Computed values

Within HSE06, K substituting for Sr in Sr2ZrMnO6 (Fm-3m) (1 in 8) (remark: not the ground state) is found to have a calculated widest gap in the density of states around E_F of 3.092 eV, a calculated gap between the highest occupied and lowest unoccupied levels of 0.000 eV, a net spin magnetic moment per cell of 12.97 μ_B and a maximum site-projected spin moment of 2.854 μ_B.

A sheet of HfTaSe2Te2 (P2/m) (2 layers) was studied in LDA, where its calculated energy gap equals 0.00 eV.